Computed values

* cubic Ge [Fd$\bar{3}$m, no. 227], struck Ge lattice atom, bonded to 4 Ge, 144-atom cell at 0 K, kicked about 3° off [110], 37° from pointing at a bonded neighbour, on a line that passes 0.2 Å from the Ge atom 4.0 Å ahead, one trajectory after a recoil of 32.6 eV: r²SCAN molecular dynamics time of maximum E$_{pot}$ 197.8 fs, displacement of the primary knock-on atom from its lattice site at maximum potential energy 5.70 Å, minimum Ge–Ge pair separation r$_{min}$ attained in the simulation box 1.77 Å
* Si$_{2}$N$_{2}$O, struck N lattice atom, sinoite structure, axes c < b < a, bonded to 3 Si, 200-atom cell at 0 K, kicked along [0.34 0.45 -1], 51° from pointing at a bonded neighbour, on a line that passes 1.3 Å from the Si atom 1.1 Å ahead, one trajectory after a recoil of 17.2 eV: r²SCAN molecular dynamics time of maximum E$_{pot}$ 40.9 fs, displacement of the primary knock-on atom from its lattice site at maximum potential energy 2.73 Å, minimum N–N pair separation r$_{min}$ attained in the simulation box 2.03 Å, N–O distance of closest approach in the simulation cell 1.44 Å, N–Si distance of closest approach in the simulation cell 1.45 Å, minimum O–O pair separation r$_{min}$ attained in the simulation box 2.53 Å
* Al$_{2}$O$_{3}$, struck Al lattice atom, corundum structure, bonded to 6 O, 190-atom cell at 0 K, kicked about 3° off [10-10], 37° from pointing at a bonded neighbour, on a line that passes 0.6 Å from the Al atom 2.7 Å ahead, one trajectory after a recoil of 88.7 eV: r²SCAN molecular dynamics time of maximum E$_{pot}$ 55.1 fs, displacement of the primary knock-on atom from its lattice site at maximum potential energy 2.99 Å, minimum Al–Al pair separation r$_{min}$ attained in the simulation box 1.17 Å, Al–O distance of closest approach in the simulation cell 1.19 Å, minimum O–O pair separation r$_{min}$ attained in the simulation box 1.68 Å
* GaAs [F-43m], recoiling As atom, bonded to 4 Ga, 144-atom cell at 0 K, kicked along [1 0.08 0.09], 55° from pointing at a bonded neighbour, on a line that passes 1.5 Å from the Ga atom 4.5 Å ahead, one trajectory after a recoil of 14.3 eV: r²SCAN molecular dynamics time of maximum E$_{pot}$ 166.3 fs, displacement of the primary knock-on atom from its lattice site at maximum potential energy 3.75 Å, minimum As–As pair separation r$_{min}$ attained in the simulation box 2.14 Å, As–Ga distance of closest approach in the simulation cell 2.05 Å, minimum Ga–Ga pair separation r$_{min}$ attained in the simulation box 2.23 Å
* cubic Si [Fd$\bar{3}$m, no. 227], struck Si lattice atom, bonded to 4 Si, 144-atom cell at 0 K, kicked along [1 -0.62 0.12], 43° from pointing at a bonded neighbour, on a line that passes 1.0 Å from the Si atom 3.7 Å ahead, one trajectory after a recoil of 17.2 eV: r²SCAN molecular dynamics time of maximum E$_{pot}$ 82.9 fs, displacement of the primary knock-on atom from its lattice site at maximum potential energy 3.66 Å, minimum Si–Si pair separation r$_{min}$ attained in the simulation box 1.85 Å
* Si$_{3}$N$_{4}$, struck N lattice atom, β-Si3N4 structure, on a threefold axis, bonded to 3 Si, 182-atom cell at 0 K, kicked about 3° off [0001], 87° from pointing at a bonded neighbour, on a line that passes 0.1 Å from the N atom 2.9 Å ahead, one trajectory after a recoil of 17.2 eV: r²SCAN molecular dynamics time of maximum E$_{pot}$ 78.6 fs, displacement of the primary knock-on atom from its lattice site at maximum potential energy 2.80 Å, minimum N–N pair separation r$_{min}$ attained in the simulation box 1.21 Å, N–Si distance of closest approach in the simulation cell 1.63 Å, minimum Si–Si pair separation r$_{min}$ attained in the simulation box 2.74 Å
* HfO$_{2}$, struck Hf lattice atom, monoclinic baddeleyite structure, axes a < b < c, β = 99°, bonded to 7 O, 192-atom cell at 0 K, kicked along [1 0.27 -0.19], 39° from pointing at a bonded neighbour, on a line that passes 0.9 Å from the O atom 4.3 Å ahead, one trajectory after a recoil of 11.9 eV: r²SCAN molecular dynamics (remark: may be off, as a trajectory didn't conserve energy well) time of maximum E$_{pot}$ 100.9 fs, displacement of the primary knock-on atom from its lattice site at maximum potential energy 1.65 Å, minimum Hf–Hf pair separation r$_{min}$ attained in the simulation box 2.91 Å, Hf–O distance of closest approach in the simulation cell 1.78 Å, minimum O–O pair separation r$_{min}$ attained in the simulation box 2.20 Å
* hexagonal AlN [P6$_{3}$mc, no. 186], struck N lattice atom, wurtzite structure, bonded to 4 Al, 192-atom cell at 0 K, kicked about 3° off [0001], 69° from pointing at a bonded neighbour, on a line that passes 0.2 Å from the Al atom 3.1 Å ahead, one trajectory after a recoil of 74 eV: r²SCAN molecular dynamics time of maximum E$_{pot}$ 55.0 fs, displacement of the primary knock-on atom from its lattice site at maximum potential energy 3.22 Å, minimum Al–Al pair separation r$_{min}$ attained in the simulation box 1.86 Å, Al–N distance of closest approach in the simulation cell 0.97 Å, minimum N–N pair separation r$_{min}$ attained in the simulation box 1.27 Å
* SiO2, recoiling O atom, α-quartz structure, bonded to 2 Si, 180-atom cell at 0 K, kicked about 3° off [000-1], 45° from pointing at a bonded neighbour, on a line that passes 1.2 Å from the Si atom 1.1 Å ahead, one trajectory after a recoil of 20.6 eV: r²SCAN molecular dynamics time of maximum E$_{pot}$ 58.2 fs, displacement of the primary knock-on atom from its lattice site at maximum potential energy 3.49 Å, minimum O–O pair separation r$_{min}$ attained in the simulation box 1.83 Å, O–Si distance of closest approach in the simulation cell 1.32 Å, minimum Si–Si pair separation r$_{min}$ attained in the simulation box 2.49 Å
* cubic ordered Si$_{0.5}$Ge$_{0.5}$ [F$\bar{4}$3m, no. 216], struck Ge lattice atom, bonded to 4 Si, 144-atom cell at 0 K, kicked along [0.17 -1 0.01], 48° from pointing at a bonded neighbour, on a line that passes 1.6 Å from the Si atom 4.3 Å ahead, one trajectory after a recoil of 18.8 eV: r²SCAN molecular dynamics time of maximum E$_{pot}$ 152.4 fs, displacement of the primary knock-on atom from its lattice site at maximum potential energy 3.87 Å, minimum Ge–Ge pair separation r$_{min}$ attained in the simulation box 2.07 Å, Ge–Si distance of closest approach in the simulation cell 1.94 Å, minimum Si–Si pair separation r$_{min}$ attained in the simulation box 2.23 Å